| Crystal | Symmetry | Case | Functional | Density of states within about 0.4 eV of the Fermi energy [states/eV per atom] |
|---|---|---|---|---|
| ScHfPt4Si2 | Amm2, orthorhombic | neutral Hf-on-Pt antisite (site 2 of 2), 32 atoms per supercell | r²SCAN+SOC | 0.344 |